hybrid DFT (HSE06) gives RuMo2TiN4 [#164] a mean density of states in a window of roughly ±0.2 eV centred on EF of 0.507 states/eV per atom.
hybrid DFT (HSE06) gives In3TePS [#156] (remark: doubtful) a mean density of states in a window of roughly ±0.2 eV centred on EF of 0.228 states/eV per atom.
r2SCAN+rVV10 gives Li2OsCl6 [R-3] a mean density of states in a window of roughly ±0.2 eV centred on EF of 0.505 states/eV per atom, a near-EF spin polarization of -100 % and a largest local magnetic moment (spin contribution) of 1.527 μB.
DFT-PBEsol gives SnRhCa [#129] a mean density of states in a window of roughly ±0.2 eV centred on EF of 0.622 states/eV per atom, a G_VRH of 30.18 GPa, a Young's modulus (Voigt–Reuss–Hill average) of 78.41 GPa, a c11 of 114.4 GPa, a c12 of 46.40 GPa and a c13 of 42.10 GPa.
vdW-DF-cx predicts that Al6PdCa [#123] (-0.8% equibiaxial strain in (001)) has a mean density of states in a window of roughly ±0.2 eV centred on EF of 0.296 states/eV per atom, a strain-induced change in total energy of 0.686 meV/atom and an average in-plane stress (tensile positive) of -0.793 GPa.
BLYP predicts that AlTi2N [#166] has a mean density of states in a window of roughly ±0.2 eV centred on EF of 0.516 states/eV per atom and a Fermi velocity averaged over the Fermi surface of 2.942 10⁵ m/s.
DFT (LDA) predicts that MgScCu4 [F-43m] (-2% uniaxial strain along [111]) has a mean density of states in a window of roughly ±0.2 eV centred on EF of 0.522 states/eV per atom, a strain-induced change in total energy of 3.500 meV/atom and an applied uniaxial stress (σ > 0 for tension) of -3.914 GPa.
LAK predicts that HfAs [#160] has a mean density of states in a window of roughly ±0.2 eV centred on EF of 0.178 states/eV per atom.
r2SCAN+rVV10 predicts that Sn2Ti6O [#225] has a mean density of states in a window of roughly ±0.2 eV centred on EF of 1.216 states/eV per atom.
HSEsol+SOC predicts that HfPtPd2 [P4/mmm] has a mean density of states in a window of roughly ±0.2 eV centred on EF of 0.086 states/eV per atom.
DFT (r2SCAN) predicts that NbNi2 [Immm] (+3.6% biaxial strain in the (001) plane) has a mean density of states in a window of roughly ±0.2 eV centred on EF of 0.697 states/eV per atom, a Fermi velocity averaged over the Fermi surface of 3.610 10⁵ m/s, a strain-induced change in total energy of 34.49 meV/atom and an average in-plane stress (tensile positive) of 11.42 GPa.
hybrid DFT (HSE06) gives InZnPtRh [#47] a mean density of states in a window of roughly ±0.2 eV centred on EF of 0.183 states/eV per atom, a Fermi velocity averaged over the Fermi surface of 8.687 10⁵ m/s, a G_VRH of 71.07 GPa, a Young's modulus (Voigt–Reuss–Hill average) of 187.9 GPa, a Poisson's ratio νH in the Hill approximation of 0.322 and a polycrystalline P-wave velocity of 4.587 km/s.